First-principles data

Calculations on InSc2F9 (Cmmm) with GGA-PBEsol yield a static dielectric constant of 7.7.
Calculations on AlAs₂Ga₂P (P3m1, No. 156) with r²SCAN yield a static dielectric constant of 11.8.
Calculations on Mg₂Se₃Sn (Immm, No. 71) with GGA-PBEsol (remark: doubtful) yield a static dielectric constant of 47.2.
Calculations on stannite CuGaS₄Zn₂ (uniaxial [001] strain of +2%, laterally clamped) with r²SCAN yield a static dielectric constant of 9.3.
With GGA-PBEsol, we obtain for GeN₄Si₂ (P1, No. 1) (+0.5% uniaxial strain parallel to [010]) a static dielectric constant of 8.7.
Calculations on GaN₃Sc₂ (P-3m1, No. 164) with r²SCAN yield a static dielectric constant of 43.8.
With GGA-PBEsol, we obtain for ilmenite-type CaO₃Sn a static dielectric constant of 10.8. Experiment gives CaO3Sn (Pnma) a static permittivity of 14 (ceramic).
With GGA-PBEsol, we obtain for 4H-CSi (+1% (10-10) biaxial strain, out-of-plane dimension fixed) a static dielectric constant of 10.7. In the lab, unstrained CSi (4H, P63mc) shows a static permittivity of 9.66 (300 K).
Calculations on rock-salt CaTe (Fm-3m) with r2SCAN+D3(BJ)-ATM yield a static dielectric constant of 11.2.
Calculations on F₂Zn (P3₁21, No. 152) with GGA-PBEsol yield a static dielectric constant of 6.5.
Calculations on monoclinic KO3Cl (P21/m) (+2.25% shear strain between [100] and [010]) with r2SCAN+D4 yield a static dielectric constant of 4.4. In the lab, unstrained KO3Cl (P21/m) shows a static permittivity of 5.1 (298 K, at 60 MHz).
With GGA-PBE, we obtain for In₃N₇Sc₄ (C2/m, No. 12) (+1% uniaxial strain parallel to [010]) a static dielectric constant of 53.5.
With BLYP, we obtain for anatase-type O₂Zr a static dielectric constant of 17.2. When O2Zr (phase not stated) is measured, the static permittivity is 25 (gate dielectric).
With GGA-PBE, we obtain for C₄PbSi₃ (P3m1, No. 156) (remark: doubtful) a static dielectric constant of 12.9.
With GGA-PBEsol, we obtain for willemite-II N₄Si₃ a static dielectric constant of 9.4. Experimentally, N4Si3 (phase not stated) has a static permittivity of 7.5 (300 K).
With GGA-PBEsol, we obtain for KI (Pm-3m) a static dielectric constant of 9.3. As measured, KI (NaCl structure, Fm-3m) has a static permittivity of 4.94.